Computed values

Compound & Case & Theory & Remark & Result \\
\hline
amorphous MoO3 with 4.1 OH per nm² (a model of molybdenum's native oxide), carrying the product of MoOCl4 → MoOCl3* + Cl* & reaction MoOCl3* + H2 → MoHOCl2* + HCl, 1.46 nm² cell, gas at 10 Pa & transition-state theory on rev-vdW-DF2//r2SCAN+rVV10 & not checked against measurements; a higher saddle may lie on the way; a lower path may exist; one patch of a glass that a learned potential made; the precursor's own reaction is doubtful & lg(r_net / s⁻¹) per site, competing pathways excluded, T = 150 °C -14.1; lg(r_net / s⁻¹) per site, competing pathways excluded, T = 250 °C -10.9; lg(r_net / s⁻¹) per site, competing pathways excluded, T = 350 °C -8.8; lg(r_net / s⁻¹) per site, competing pathways excluded, T = 450 °C -7.2 \\
Ru(0001) (clean surface) & reaction [C6H17N2Si]* + CoCp2 → C5H5* + [C6H17N2Si]Co(C5H5)* (CoCp2 = bis(cyclopentadienyl)cobalt) at a full inhibitor layer of bis(dimethylamino)dimethylsilane (bound by SiMe2(NMe2)2 → SiC6H17N2* + ½ H2; 1.9 per nm²), 1.57 nm² supercell & r2SCAN+rVV10 & not checked against measurements; from a constrained structure, not a true saddle & TS energy relative to separated reactants 1.57 eV; E_a from the adsorbed state 2.30 eV \\
amorphous HfO2 film surface with an areal OH density of 6.7/nm² & reaction O-[C4H12NSi]* + Hf(NEtMe)4 → O-Hf(NEtMe)3* + [C4H12NSi]NEtMe (Hf(NEtMe)4 = tetrakis(ethylmethylamido)hafnium) at a full inhibitor layer of bis(dimethylamino)dimethylsilane (bound by SiMe2(NMe2)2 + H* → SiC4H12N* + C2H7N; 1.7 per nm²), 1.19 nm² supercell & HSE06-D3(BJ)//r2SCAN+rVV10 & not checked against measurements; a higher saddle may lie on the way; from a constrained structure, not a true saddle; one patch of a glass that a learned potential made; other bonds change too; the true top may be higher & TS energy relative to separated reactants 0.96 eV \\
Cu(111) (clean surface) & reaction [C4H9S]* + Hf(MeCp)2Me2 → Me* + [C4H9S]Hf(MeCp)2Me (Hf(MeCp)2Me2 = dimethylbis(methylcyclopentadienyl)hafnium) at a full inhibitor layer of butanethiol (bound by BuSH → C4H9S* + ½ H2; 6.1 per nm²), 1.48 nm² supercell & rev-vdW-DF2//r2SCAN+rVV10 & not checked against measurements; a structure isn't fully relaxed; a surface atom is drawn up, over an unknown barrier; an inhibitor lifts off the surface, over an unknown barrier; from a constrained structure, not a true saddle; its electronic state is in doubt & TS energy relative to separated reactants 3.23 eV; E_a from the adsorbed state 3.68 eV \\
model Ru native oxide: disordered RuO2 overlayer on Ru(0001), 3.8 OH per nm² & H2O adsorbed on a full inhibitor layer of butanethiol (bound by BuSH + OH* → C4H9S* + H2O; 3.8 per nm²), A = 1.57 nm², P = 10 Pa & transition-state theory on rev-vdW-DF2//r2SCAN+rVV10 & r2SCAN+rVV10 missed its lab check on layers' densities and losses; its electronic state is in doubt; one patch of a glass that a learned potential made & lg θ_eq for molecular adsorption at 250 °C, with no reactions considered -6.2 \\
amorphous Si3N4 with 4.3 NH2 and 4.3 NH per nm² & tetrakis(dimethylamido)hafnium adsorbed on a full inhibitor layer of 1,2-ethanedithiol (bound by ethanedithiol + NH2* → C2H5S2* + NH3; 3.4 per nm²), 1.16 nm² cell & HSE06-D3(BJ)//r2SCAN+rVV10 & not checked against measurements; one patch of a glass that a learned potential made; the reference layer relaxed to a lower form; the slab has a lower form & molecular E_ads, negative for exothermic adsorption -0.84 eV \\
bare TiN(100) slab & reaction Mo(CO)6 → Mo(CO)5* + CO* at a full inhibitor layer of 1,3-dimethylimidazol-2-ylidene (bound by IMe → C5H7N2* + ½ H2; 3.4 per nm²), less one molecule per cell,, A = 1.78 nm², P = 10 Pa & transition-state theory on rev-vdW-DF2//r2SCAN+rVV10 & not checked against measurements; from a constrained structure, not a true saddle; with estimated vibrations & Arrhenius activation energy at 250 °C, relative to the adsorbed state 0.94 eV; log10 of the rate constant from the adsorbed state in s⁻¹ at 250 °C 4.0; log10 k_r (reverse reaction, k_r in s⁻¹) at 250 °C 7.0; log₁₀ of the forward reaction rate per surface site (s⁻¹) at 250 °C, back reaction ignored -3.5 \\
bare TiN(100) compared with a-Si3N4 terminated by 4.3 NH2 and 4.3 NH groups per nm² & initial uptake of bis(1-dimethylamino-2-propoxo)copper with no inhibitor, precursor partial pressure 10 Pa & transition-state theory on r2SCAN+rVV10 (no better than guessing on published processes) & this method missed its lab check on sticking probabilities; first steps on ideal surfaces, not a film's selectivity; one patch of a glass that a learned potential made; the slab has a lower form; this approach missed its lab check on selectivity; uptake on TiN(100) may be too high & log₁₀ of the uptake selectivity ratio, TiN(100) over Si3N4, at 250 °C 2.2; log₁₀ of the uptake selectivity ratio, TiN(100) over Si3N4, at 350 °C 2.6 \\
W(110) (clean surface) & reaction [C4H9S]* + HfCp2Me2 → Me* + [C4H9S]Hf(C5H5)2Me (HfCp2Me2 = bis(cyclopentadienyl)dimethylhafnium) at a full inhibitor layer of butanethiol (bound by BuSH → C4H9S* + ½ H2; 6.1 per nm²), less one molecule per cell,, A = 1.48 nm², P = 10 Pa & transition-state theory on rev-vdW-DF2//r2SCAN+rVV10 & not checked against measurements; from a constrained structure, not a true saddle; the reference layer relaxed to a lower form; with estimated vibrations & log10 of the rate constant from the adsorbed state in s⁻¹ at 250 °C -36.5 \\
bare cubic TaN(100), distorted & tetrakis(dimethylamido)hafnium adsorbed on a full inhibitor layer of ethanol (bound by EtOH → C2H5O* + ½ H2; 7.8 per nm²), less one molecule per cell,, 1.54 nm² cell, gas at 10 Pa & transition-state theory on r2SCAN+rVV10 & not checked against measurements; its electronic state is in doubt; the ideal slab's distortion is peculiar to this cell; with estimated vibrations & lg θ_eq for molecular adsorption at 250 °C, with no reactions considered -9.7 \\
amorphous Al2O3 with 7.2 × 10¹⁴ F atoms/cm² & reaction [C6H6N]H* + Ru(EtCp)2 → [C6H6N]Ru(EtCp)* + EtCpH (Ru(EtCp)2 = bis(ethylcyclopentadienyl)ruthenium) at a full inhibitor layer of aniline (bound by aniline → aniline*; 0.9 per nm²), 1.11 nm² supercell & r2SCAN+rVV10 & not checked against measurements; an unconfirmed saddle; one patch of a glass that a learned potential made; the slab has a lower form & TS energy relative to separated reactants 1.06 eV; E_a from the adsorbed state 1.95 eV \\
amorphous SiO2 film surface with an areal OH density of 4.1/nm² & reaction [C7H5O2]* + MoCl5 → Cl* + [C7H5O2]MoCl4 at a full inhibitor layer of benzoic acid (bound by PhCOOH + OH* → C7H5O2* + H2O; 3.4 per nm²), A = 1.45 nm², P = 10 Pa & transition-state theory on HSE06-D3(BJ)//r2SCAN+rVV10 & not checked against measurements; one patch of a glass that a learned potential made; the slab has a lower form; with estimated vibrations & Arrhenius activation energy at 400 °C, relative to the adsorbed state 2.28 eV; log10 of the rate constant from the adsorbed state in s⁻¹ at 400 °C -4.9; log10 k_r (reverse reaction, k_r in s⁻¹) at 400 °C -6.1; E_a,des of the gaseous product at 400 °C (Arrhenius) 1.01 eV; base-10 logarithm of the product desorption rate constant in s⁻¹ at 400 °C 11.0; log10 of the reaction probability at 400 °C -16.3 \\
OH-terminated wz-CoO(0001), 5.7 bridge-bonded OH per nm², a model for cobalt's native oxide & tetrakis(dimethylamido)hafnium adsorbed on a full inhibitor layer of ethanol (bound by EtOH + OH* → C2H5O* + H2O; 5.7 per nm²), 1.40 nm² supercell & optB88-vdW//r2SCAN+rVV10 & not checked against measurements; this method nearly closes the oxide's gap & molecular E_ads, negative for exothermic adsorption -0.88 eV \\
Mo(110) (clean surface) & reaction C8H17S* → C8H16 + SH* at a full inhibitor layer of 1-octanethiol (bound by OctSH → C8H17S* + ½ H2; 5.9 per nm²), 1.54 nm² supercell & transition-state theory on optB88-vdW//r2SCAN+rVV10 & r2SCAN+rVV10 missed its lab check on layers' densities and losses; a higher saddle may lie on the way; with estimated vibrations & lg(r_net / s⁻¹) per site, competing pathways excluded, T = 150 °C -11.3; lg(r_net / s⁻¹) per site, competing pathways excluded, T = 250 °C -5.6; lg(r_net / s⁻¹) per site, competing pathways excluded, T = 350 °C -2.0; lg(r_net / s⁻¹) per site, competing pathways excluded, T = 450 °C 0.3 \\
Pt(111) (clean surface) & tricarbonyl(trimethylenemethane)ruthenium adsorbed on a full inhibitor layer of butylphosphonic acid (bound by BuPO3H2 → PC4H10O3* + ½ H2; 4.8 per nm²), less one molecule per cell,, 1.67 nm² supercell & r2SCAN+rVV10 & the reference layer relaxed to a lower form & closest approach of the molecule's H to any inhibitor O atom 2.38 Å; Δz of the precursor's Ru from the undisturbed layer's top heavy atom, positive above it 2.0 Å; Bader net charge of the adsorbate 0.00 e \\
NH2- and H-passivated Si(100)-(2×1) with one of each on every dimer and the NH2 groups lined up on a single side of the row & reaction Ru(tmm)(CO)3 → Ru(tmm)(CO)2* + CO (Ru(tmm)(CO)3 = tricarbonyl(trimethylenemethane)ruthenium) at a full inhibitor layer of butanethiol (bound by BuSH + NH2* → C4H9S* + NH3; 3.4 per nm²), 1.18 nm² supercell & optB88-vdW//r2SCAN+rVV10 & not checked against measurements; a higher saddle may lie on the way & TS energy relative to separated reactants 1.62 eV; E_a from the adsorbed state 2.23 eV; change in transition-state energy on inhibition, inhibited minus uninhibited, most favourable site on each surface 0.63 eV \\
hydroxylated hexagonal La2O3(0001) (10.0 OH/nm²) & reaction O-H* + HfCl4 → O-HfCl3* + HCl, A = 1.20 nm², P = 10 Pa & transition-state theory on ωB97M-V//r2SCAN+rVV10 & r2SCAN+rVV10 missed its lab check on sticking probabilities; a higher saddle may lie on the way; other bonds change too; the saddle may be that of another motion; the slab has a lower form; the surface has many forms, and lower ones may exist & log10 k_r (reverse reaction, k_r in s⁻¹) at 250 °C 12.2 \\
Si0.5Ge0.5(100)(2×1) at 1 ML H coverage (one H on each dimer atom) & reaction Si-H* + Hf(NEtMe)4 → Si-NEtMe* + HfH(NEtMe)3 (Hf(NEtMe)4 = tetrakis(ethylmethylamido)hafnium), 1.22 nm² supercell & rev-vdW-DF2//r2SCAN+rVV10 & not checked against measurements; one random arrangement of the alloy & ΔE_r for forming the adsorbed products from the non-interacting reactants -0.40 eV; E(separated products) − E(separated reactants) 0.33 eV; E_des of the gaseous product 0.73 eV \\
OH-terminated wurtzite ZnO(0001) with a bridging hydroxyl density of 5.6 nm⁻² & reaction O-H* + HfCp(NMe2)3 → O-Hf(C5H5)(NMe2)2* + HNMe2 (HfCp(NMe2)3 = (cyclopentadienyl)tris(dimethylamido)hafnium), 1.08 nm² supercell & HSE06-D3(BJ)//r2SCAN+rVV10 & r2SCAN+rVV10 missed its lab check on barriers; a lower path may exist; a lower, reacted state exists; includes a rearrangement of the surface; other bonds change too; the adsorbed molecule has a nearly broken bond; the polar slab has an unscreened field & E_a from the adsorbed state 0.14 eV \\
Co(0001) (clean surface) & reaction CoCp(CO)2 → Co(C5H5)(CO)* + CO* (CoCp(CO)2 = dicarbonyl(cyclopentadienyl)cobalt) at a full inhibitor layer of (dimethylamino)trimethylsilane (bound by SiMe3(NMe2) → SiC5H14N* + ½ H2; 2.0 per nm²), 1.47 nm² supercell & optB88-vdW//r2SCAN+rVV10 & not checked against measurements & ΔE_r for forming the adsorbed products from the non-interacting reactants -1.77 eV \\
clean WC(0001) (W-terminated) & HfCl4 adsorbed on a full inhibitor layer of (dimethylamino)trimethylsilane (bound by SiMe3(NMe2) → SiC4H12N* + CH3*; 1.1 per nm²), 0.88 nm² supercell & rev-vdW-DF2//r2SCAN+rVV10 & not checked against measurements & molecular E_ads, negative for exothermic adsorption -1.77 eV \\